DFT results

With harmonic transition-state theory on rev-vdW-DF2, we obtain for the decomposition of H2O* into OH* and H* over Rh(211) with MeCp preadsorbed at 1.7 × 10¹⁴ cm⁻² (1.78 nm² surface supercell) (remark: this method missed its lab check on clean surfaces' barriers; the layer has a lower arrangement that the search missed; counts from the reactant's rearranged layer; any barrier to entering the layer is left out) a log10 of the reactive sticking probability at 300 °C, assuming no blocking by the layer of -2.4.
Calculations on MoO2I2(ads) → MoO2I(ads) + I(ads) on Mo(321) at a Si precoverage of 5.4 nm⁻² (1.11 nm² surface supercell) with harmonic transition-state theory on rev-vdW-DF2 (remark: this method missed its lab check on clean surfaces' barriers; may be too fast, as any rise to the separated fragments isn't counted) yield a log10 of the reactive sticking coefficient at 300 °C of 0.0.
Calculations on O2* → 2 O* over hfac-covered Ru(0001) at an hfac density of 1.3 nm⁻² (1.59 nm² cell, hfac: hexafluoroacetylacetonate) with harmonic transition-state theory on optB88-vdW//rev-vdW-DF2 (remark: the same calculation in rev-vdW-DF2 missed its lab check on clean surfaces' barriers; any barrier to entering the layer is left out; no saddle was found on the path) yield a log10 of the reactive sticking probability at 300 °C, assuming no blocking by the layer of 0.0.
Calculations on the reaction (CH3)2NNH2* → N(CH3)2* + NH2* on Ir(111) precovered with 2.5 Me-amd per nm² (1.61 nm² cell, Me-amd: N,N'-dimethylacetamidinate) with harmonic transition-state theory on rev-vdW-DF2 (remark: this method missed its lab check on clean surfaces' barriers; any barrier to entering the layer is left out; may be too fast, as any rise to the separated fragments isn't counted) yield a log10 of the reactive sticking probability at 300 °C, assuming no blocking by the layer of 0.0.